Simulation summary

| Compound | Symmetry | Case | Theory | Valence band maximum below the vacuum level [eV] |
|---|---|---|---|---|
| (011)-oriented monoclinic ZnSeO4·H2O surface | #15 | top layer O (out of 3 O), then 2 O (out of 3 O) and SeH, from the bulk band edges | HSE06 | 9.36 |
| (001)-oriented monoclinic HfO2 surface | - | top layer O, then O and Hf, from the bulk band edges | HSE06 | 8.37 |
| (011)-oriented orthorhombic BaCu2SnSe4 surface | #40 | top layer Se, then Ba2Se2, from the bulk band edges | HSE06 | 4.79 |
| andalusite (Al2SiO5) | - | (101)-oriented surface, top layer O, then O and AlSi, from the bulk band edges | r2SCAN | 8.05 |
| (101)-oriented tetragonal BeCdSn2As4 surface | #82 | top layer a half layer of Cd, then As, from the bulk band edges | r2SCAN+rVV10 | 4.85 |
| SrSi(AsO4)2 | C2/m | (001) surface, ending in half a plane of Sr over O, from the bulk band edges | r2SCAN | 4.84 |
| (1-10)-oriented triclinic Nb2S9 surface | #2 | top layer S, then S and 2 S, from the bulk band edges | HSE06 | 5.48 |
| YScN2 | R-3m | (10-17) surface, ending in half a plane of Y over N, from the bulk band edges | HSE06 | 3.00 |